Calculated properties

According to optB88-vdW//rev-vdW-DF2, Zn(C₂H₅)₂ on Ni(111) (remark: the same calculation in rev-vdW-DF2 missed its lab check on binding energies; some starts fell apart, so it may be short-lived) has a Gibbs adsorption energy within the harmonic approximation at 200 °C and 10 Pa of 0.03 eV, a Gibbs adsorption energy within the harmonic approximation at 300 °C and 10 Pa of 0.28 eV and a Gibbs adsorption energy within the harmonic approximation at 400 °C and 10 Pa of 0.53 eV. At the RPBE level, B at the (21-31) twin boundary in hcp Ru (one solute atom per 0.93 nm²) (remark: the same calculation in r2SCAN missed its lab check) shows an E_seg at the most stable segregation site, relative to an interstitial site in bulk Ru (negative if bound) of -2.09 eV. At the ωB97M(2) with measured sublimation enthalpies level, the reaction IrCl(CO)3(g) + 1/4 N2H4(g) → Ir(s) + 3 CO(g) + 1/4 N2(g) + HCl(g) (remark: the same calculation in ωB97M-V missed its lab check) shows a reaction enthalpy at 298 K of 1.57 eV. As measured, GaN (P63mc) has a defect level below the conduction band of 29 meV (for Si, donor, from zero-field 1s-2p transition energy taken as 3/4 of binding energy, magneto-optical 1s-2p+ absorption). According to DD-r2SCAN, Si(N) in wurtzite GaN (net spin 1 μB at charge +2 and 2 μB at charge +1, in a metastable form at charge +2) (remark: one charge is never the lowest (negative U); the same atoms are lower as another defect) has an E(2+/+) - E_VBM of 0.66 eV and an E_CBM - E(2+/+) of 3.03 eV. At the PBEsol on rescaled r2SCAN geometries level, the H-N pair (interstitial H and interstitial N) in CuAl2 (I4/mcm) (θ phase structure, 96-site supercell, 2.94 Å apart, sharing no host neighbours, H beside 2 Al, N beside 4 Al) (remark: not checked against measurements) shows a binding energy of the complex (positive if association is favoured) of 0.098 eV. According to PBE0-D3(BJ)//ωB97X-D3(BJ), the gas-phase dissociative electron attachment e⁻ + SiMe2(tBu) → SiMe2 + tBu⁻ (remark: not checked against measurements) has a 0 K thermochemical limit for the reaction of 2.57 eV. At the LAK + Landauer transport level, H occupying an interstitial site at the CsCl-type NiAl Σ5 (210)/[001] symmetric tilt grain boundary (2.73 solute atoms per nm²) (remark: the same calculation in r2SCAN missed its lab check on pure metals' clean boundaries; may not be converged) shows a change in specific resistance relative to the clean grain boundary of 0.046 fΩ m², an ASR (area-specific resistance) of 0.897 fΩ m², an average reflection probability R of 47.7 % and a G/A (Landauer) of 0.5313 ×10¹⁵ S/m². At the r2SCAN with a full core hole level, an O atom (of a hydroxyl; neighbours Zn at 2.07 Å (which has 5 O), Zn at 2.09 Å (5 O), In at 2.26 Å (7 O); H at 0.988 Å; 0.99 Å from the defect) at interstitial H (charge +1; as a hydroxyl; nearest metals Zn at 2.2 Å, Zn at 2.4 Å, Zn at 2.7 Å, In at 2.7 Å and In at 2.9 Å) in amorphous InGaZnO₄ (a-InGaZnO₄) (remark: such values missed their lab check; a learned potential made the glass) shows a change in oxygen K-edge X-ray absorption onset energy from that of the same atom without the defect of 1.64 eV and an O K-edge XANES centroid shift (same atom, with defect minus without) of 0.60 eV. At the transition-state theory on HSE06-D3(BJ)//r2SCAN+rVV10 level, the reaction O-H* + HfCl4 → O-HfCl3* + HCl at a full inhibitor layer of benzenethiol (bound by PhSH + OH* → C6H5S* + H2O; 4.2 per nm²) on a-HfO₂ (6.7 OH/nm²) (1.19 nm² cell, gas at 10 Pa) (remark: not checked against measurements; from a constrained structure, not a true saddle; one patch of a glass that a learned potential made; other bonds change too; with estimated vibrations) shows a log10[k(250 °C)/s⁻¹] for the adsorbed precursor state reacting of -4.8. According to HSE06 on r2SCAN geometries, a Ga atom (bonded to 4 O; 3.43 Å from the defect) at an O vacancy (charge 0; the missing O was bonded to 2 In and 1 Zn; nearest metals In at 2.0 Å, Zn at 2.1 Å, In at 2.6 Å, In at 2.7 Å and Ga at 3.4 Å) in amorphous phase of In-Ga-Zn-O with 3:1:1 cation stoichiometry (remark: such values missed their lab check; a learned potential made the glass; it may ionize in a larger cell) has a ⁷¹Ga C_Q of 25.6 MHz. According to r2SCAN+rVV10, the reaction Si-H* + Ru(tmm)(CO)3 → Si-Ru(CO)3(tmm·H)* (Ru(tmm)(CO)3 = tricarbonyl(trimethylenemethane)ruthenium) at a full inhibitor layer of butylphosphonic acid (bound by BuPO3H2 + H* → PC4H10O3* + H2; 5.1 per nm²), less one molecule per cell, on Si(100)-(2×1), with one H on each dimer atom (1.18 nm² cell) (remark: not checked against measurements; a surface atom is drawn up, over an unknown barrier; from a constrained structure, not a true saddle; other bonds change too) has a transition-state energy referenced to the reactants at infinite separation of 5.57 eV, a ΔE‡ (from the adsorbed state) of 6.19 eV and a transition-state energy difference between the inhibited and uninhibited surfaces (inhibited − uninhibited, each at its best site) of 4.38 eV. At the RPBE at r2SCAN's lattice level, Sn on Ge's site next to interstitial H in zinc-blende SiGe (F-43m) (an ordered alloy, charge -1, C3v symmetry, local vibrational mode: the 3rd highest of 4, mostly of atoms other than the defect's H, degenerate) (remark: the cell may be too small) shows an ω_harm (64-site cell, 1 k-point) of 422 1/cm.